tetragonal BaCa₃Pd(100) surface (I4mm), film thickness 5.7 Å by r2SCAN+SOC (remark: doubtful: it includes the strain energy of another functional's geometry) => surface formation energy 0.4 J/m2
orthorhombic W₃Ru₃Pt₂ (Pmmm), neutral Pt antisite on the W site (PtW) (next to 4 Pt, 4 Ru and 4 W), 32-atom supercell, referenced to the pure elements by r2SCAN => ΔE_f -0.2 eV
tetragonal IrRhNi₂ (I4̄m2) by HISS+SOC => density of states within about 0.2 eV of the Fermi energy 0.631 states/eV per atom, mean carrier speed at the Fermi energy 4.262 10⁵ m/s
hexagonal YbCu₂ (P6₃/mmc) by revTPSS (remark: doubtful: the average over energy may be far from the value at the Fermi level itself, and can even change the other way) => density of states within about 0.4 eV of the Fermi energy 0.494 states/eV per atom
monoclinic Ge₂ZrF₈ (C2/m), 2D slab, 3-layer-thick film by vdW-DF2 => electron affinity 3.2 eV
orthorhombic CsCuS(100) surface (Cmcm), film thickness 7.9 Å by HSE06 => electron affinity 2.1 eV
α-Y, substitutional Sc atom (ScY), substitution level 1/36 by PBEsol => density of states within about 0.4 eV of the Fermi energy 1.643 states/eV per atom
TaRh (P2/m) by HSE06 => calculated bandgap energy 0.0 eV; vs experiment: TaRh (phase not stated): band gap 0 eV (a metal, no gap)